DFT results

r2SCAN meta-GGA predicts that Cu substituting for Sc at the coincidence interface of Al3Sc(111) with Ta-terminated WC-type TaN(0001) (one solute atom per 0.87 nm², matched at 1:4 surface cells, rotated by 0°, TaN strained by -1.6% and -1.6%) (remark: not checked against measurements; an idealized interface, with no sites tried inside the TaN) has a lowest segregation energy, referenced to a substitutional site in bulk Al$_{3}$Sc (negative values favour segregation) of -0.62 eV.
DFT (PBEsol) predicts that W replacing Sc at the coincidence interface between Al$_{3}$Sc(111) and Ti(0001) (1 solute per 0.87 nm², 1:4 surface unit cell match, twist angle 0°, Ti strain -1.6% and -1.6%) (remark: not checked against measurements; an idealized interface, with no sites tried inside the Ti) has a lowest segregation energy, referenced to a substitutional site in bulk Al$_{3}$Sc (negative values favour segregation) of -1.11 eV.
RPBE gives Mn substituting for Al at the coincidence interface of Al3Sc(111) with N-terminated wurtzite AlN(000-1) (one solute atom per 1.16 nm², matched at 4:13 surface cells, rotated by 13.9°, AlN strained by 3.2% and 3.2%) (remark: not checked against measurements; an idealized interface, with no sites tried inside the AlN) a lowest segregation energy, referenced to a substitutional site in bulk Al$_{3}$Sc (negative values favour segregation) of -0.42 eV.
r2SCAN meta-GGA predicts that P substituting for Sc at the coincidence interface of Al3Sc(111) with Si-terminated 3C-SiC(111) (substituting on the most open Sc site, one solute atom per 1.16 nm², matched at 4:13 surface cells, rotated by 13.9°, SiC strained by 4.1% and 4.1%) (remark: not checked against measurements; an idealized interface, with no sites tried inside the SiC; the solute relaxes over 1 Å off that site) has an impurity segregation energy with respect to a substitutional lattice site in bulk Al$_{3}$Sc (negative if bound) of -1.39 eV.